Simulation summary

* gadolinium-doped ZrO2 in the polar Pca2_1 phase, Gd on 6.25% of cation sites with compensating V_O on 1.56% of O sites, fully relaxed, one Zr30Gd2O63 SQS, lowest unconstrained polarization switching pathway found for 32 f.u.: r2SCAN+rVV10 (remark: 4f levels left out) volume per cation site (TS) 34.37 Å3, calculated bandgap energy (at the transition state) 4.31 eV
* Mo-doped polar orthorhombic (Pca2_1) Hf0.5Zr0.5O2 with Mo on 12.5% of the cation sites and compensating vacancies on 6.25% of the cation sites, fully relaxed, one Zr14Hf12Mo4O64 SQS, uniform switching through the tetragonal P4_2/nmc structure: r2SCAN+rVV10 (remark: the tetragonal structure is distorted) volume per cation site (TS) 33.61 Å3, calculated bandgap energy (at the transition state) 2.00 eV
* GaN (wurtzite), Mg content 16.7% and Hf content 16.7% of cation sites, fully relaxed, single Ga32Mg8Hf8N48 SQS: r2SCAN+rVV10 volume/cation 24.24 Å3, ratio of lattice constants c/a 1.589, mean internal coordinate u 0.3832
* sphalerite-type AlN with La occupying 4.17% of the cation sublattice, fully relaxed, single Al46La2N48 SQS: r2SCAN+rVV10 volume/cation 21.51 Å3
* polar orthorhombic (Pca21) Hf0.5Zr0.5O2 with Mg on 3.12% of the cation sites and compensating vacancies on 1.56% of the O sites, clamped to the polar phase's (111) plane at 0% biaxial strain, in its own lowest orientation, one quasi-random Zr16Hf15MgO63 cell: r2SCAN+rVV10 volume/cation 33.54 Å3, σ_∥ (mean in-plane stress, tensile positive) 0.4 GPa
* wurtzite ZnO with Sr on 33.3% of the cation sites, stress-free, one quasi-random Zn32Sr16O48 cell, uniform polarization reversal through the layered hexagonal structure: r2SCAN+rVV10 volume per cation site (TS) 27.73 Å3, c/a ratio at the saddle point 1.345, calculated bandgap energy (at the transition state) 1.83 eV
* Al0.67Sc0.33N in the zinc blende structure with magnesium occupying 2.08% of the cation sites and oxygen 2.08% of the anion sites, fully relaxed, single Al31Sc16MgN47O SQS: r2SCAN+rVV10 volume/cation 23.32 Å3
* polar orthorhombic (Pca21) HfO2 with Lu on 6.25% of the cation sites and Nb on 6.25% of the cation sites, stress-free, one quasi-random Hf28Lu2Nb2O64 cell: r2SCAN+rVV10 volume/cation 33.19 Å3, mean polar displacement of the anions from their fluorite sites 0.287 angstrom
* scandium-doped wurtzite GaN (33.3% of cation sites), (0001) epitaxial film, -3% biaxial strain, alloy modeled by one Ga32Sc16N48 SQS: r2SCAN+rVV10 volume/cation 23.71 Å3, ratio of lattice constants c/a 1.670, mean internal coordinate u 0.3736, σ_∥ (mean in-plane stress, tensile positive) -9.8 GPa
* polar orthorhombic (Pca21) HfO2 with Cd on 3.12% of the cation sites and compensating vacancies on 1.56% of the O sites, stress-free, one quasi-random Hf31CdO63 cell, lowest unconstrained path found for polarization reversal in 32 formula units: r2SCAN+rVV10 volume per cation site (TS) 32.99 Å3, calculated bandgap energy (at the transition state) 3.72 eV
* sphalerite-type Al0.75Sc0.25N with Gd occupying 12.5% of the cation sublattice, fully relaxed, single Al30Sc12Gd6N48 SQS: r2SCAN+rVV10 volume/cation 24.37 Å3
* indium-doped Hf0.5Zr0.5O2 in the polar Pca2_1 phase, In on 12.5% of cation sites with compensating V_O on 3.12% of O sites, stress-free cell, one SQS of composition Hf14Zr14In4O62, uniform +P to -P reversal, polar ↔ spacer layers: r2SCAN+rVV10 volume per cation site (TS) 33.89 Å3, calculated bandgap energy (at the transition state) 3.86 eV
* La,Ta-codoped polar orthorhombic HfO2 (Pca2₁) with 12.5% La and 12.5% Ta on the cation sites, σ = 0, Hf24La4Ta4O64 SQS (one configuration), homogeneous P reversal through Pbcm, O anions traversing the metal planes: r2SCAN+rVV10 (remark: the polar phase is strongly distorted) volume per cation site (TS) 33.93 Å3, calculated bandgap energy (at the transition state) 3.78 eV
* t-phase ZrO2 (space group P42/nmc) with 12.5 cation% Ce, epitaxial constraint: polar phase (111), biaxial strain -2%, orientation of lowest energy for this phase, 1 SQS, Zr28Ce4O64: r2SCAN+rVV10 volume/cation 34.14 Å3, σ_∥ (mean in-plane stress, tensile positive) -3.0 GPa
* lead-doped HfO2 in the polar Pca2_1 phase, Pb on 6.25% of cation sites with compensating V_O on 3.12% of O sites, fully relaxed, single Hf30Pb2O62 SQS: r2SCAN+rVV10 volume/cation 33.46 Å3, mean polar displacement of the anions from their fluorite sites 0.284 angstrom
* layered hexagonal GaN alloyed with B (4.17% of the cation sublattice), flat layers imposed, epitaxially strained to the (0001) plane of the wurtzite phase at -3% biaxial strain, single Ga46B2N48 SQS: r2SCAN+rVV10 volume/cation 23.92 Å3, ratio of lattice constants c/a 1.935, σ_∥ (mean in-plane stress, tensile positive) -14.6 GPa